r2SCAN gives Va<sub>N</sub><sup>×</sup> (next to 1 Al and 5 Sc) in ordered Sc<sub>0.8</sub>Al<sub>0.2</sub>N [C2/m] (30 atoms per supercell) a calculated max. energy gap near E<sub>F</sub> of 0.384 eV and a calculated energy gap between occupied and unoccupied states of 0.000 eV.

PBE0 gives Pb<sub>5</sub>SSe<sub>2</sub>Te<sub>2</sub> (11-20) [R3m] (8.8 Å thick film) an IP of 5.32 eV.

SevenNet-0 (machine-learned potential) gives AuCuSn<sub>2</sub> [P-3m1] (remark: without LO-TO splitting) a highest Γ-point phonon frequency of 168 cm-1.

PBEsol predicts that TiAgAl<sub>2</sub> (110) [P4/mmm] (8.1 Å thick film) has a γ<sub>surf</sub> of 1.52 J m-2.

PBEsol predicts that a (110) surface slab of LiCl (lithium chloride) (~7 Å thick, outermost Li replaced by Ag) has an IP of 6.06 eV.

PBEsol predicts that Ga4Al2P5N [C2] has a hole effective mass m<sub>h</sub>* harmonically averaged over directions of 0.261 m₀, a Voigt–Reuss–Hill shear modulus of 55.01 GPa, a Hill-averaged Young's modulus of 138.6 GPa, a highest Γ-point phonon frequency of the simulation cell of 584.1 cm-1, a mixing energy relative to Ga<sub>2</sub>AlN<sub>3</sub> and Ga<sub>2</sub>AlP<sub>3</sub> in the I-4m2 structure of 69.75 meV atom⁻¹ and a ν (Hill average) of 0.260.

rVV10 predicts that a free-standing 2D crystal of Sn<sub>2</sub>Pt<sub>2</sub>S<sub>3</sub>Se<sub>5</sub> [Pm] (2L) has an average nearest-neighbor distance ⟨d<sub>NN</sub>⟩ of 2.545 Å, a geometric thickness (center to center of the outermost atoms) of 9.157 Å and a mean layer spacing of 5.780 Å.

PBEsol predicts that NbRu3Al2 [Cmmm] has a V/N of 14.0 Å³ per atom.

r2SCAN gives Va<sub>La</sub><sup>×</sup> in B1 lanthanum monoantimonide (32 atoms per supercell) a density of states within about 0.4 eV of the Fermi energy of 0.340 states/eV per atom.

PET-OMat-S (machine-learned potential) gives the (001) facet of CaMgSi (calcium magnesium silicide) [Pnma] (16.5 Å thick film) a γ<sub>surf</sub> of 0.82 J m-2.

PET-OMAD-S (machine-learned potential) gives Va<sub>Ge</sub><sup>×</sup> (next to 1 C) in Ge<sub>3</sub>C [R3m] (Ge-rich limit, 28-atom supercell) an E<sub>form</sub> of -0.04 eV.

B3LYP gives normal spinel Zn2SnO4 [Fd-3m] (remark: doubtful) a calculated max. energy gap near E<sub>F</sub> of 2.425 eV.

BLYP predicts that PdNiGeSi (100) [Pmn2<sub>1</sub>] (6.9 Å thick film) (remark: doubtful: it includes the strain energy of another functional's geometry) has a γ<sub>surf</sub> of 0.99 J m-2.

PBEsol gives Si<sub>Ga</sub> in In<sub>2</sub>GaAlSb<sub>4</sub> [R3m] (1 in every 4 substituted) a unit cell dimension a of 4.488 Å, a c-axis lattice parameter of 43.86 Å, an avg. dopant–NN distance (4 neighbors) of 2.671 Å and a change in average atomic volume of 0.385 %.

PBE predicts that ZrMoS<sub>4</sub> [P-6m2] (remark: doubtful: the average over energy may be far from the value at the Fermi level itself, and can even change the other way) has a density of states within about 0.4 eV of the Fermi energy of 0.182 states/eV per atom.

PBE predicts that P<sub>Si</sub> (next to 2 Ge and 2 Si) in ordered Si<sub>0.5</sub>Ge<sub>0.5</sub> [I-4m2] (1 in every 15 substituted) (remark: doubtful: it includes the strain energy of another functional's geometry) has a substitutional energy of 0.43 eV.